Cu3Na2KAs2 (space group R-3m), temperature: 600, bands: hse06, doping: 20 / Boltzmann transport at a constant relaxation time (r2SCAN's bands fitted to HSE06's, with spin-orbit coupling) / constant-relaxation-time thermoelectric power for 10²⁰ holes/cm³ at 600 K 178 μV K⁻¹ / conductivity effective mass at a hole concentration of 10²⁰ cm⁻³ and 600 K 0.69 mₑ / Fermi surface complexity factor at 600 K for a hole concentration of 10²⁰ cm⁻³ 1.4 / peak thermoelectric power factor (PF) for holes at 600 K with a constant relaxation time of 10 fs 15.4 μW/(cm K²) / maximum p-type power factor along the best axis at 600 K (τ = 10 fs) 18.4 μW/(cm K²) / thermoelectric power factor (PF) anisotropy ratio, best/worst axis, with hole doping optimised for the best axis (T = 600 K) 2.0